Simulation summary

According to PBEsol ΔSCF on r²SCAN+rVV10 geometries, a surface Mo atom (bonded to 10 Mo, and to 2 O and C of the adsorbate; 0.2 Å above the adsorbate-free surface's top heavy atom) beside the adsorbed product of the step CCTBA → CO* + C11H10Co2O5* (CCTBA dissociates at its Co-C bond) on bare (110)-oriented molybdenum surface (coverage 0.89 per nm²) (remark: its lab check passed, but had no case like this; the product may have lower forms) has a Mo 3d5/2 binding energy (referenced to the Fermi level, calibrated to one measured line) of 228.04 eV and a Mo 3d5/2 binding energy shift relative to the substrate peak of 0.14 eV.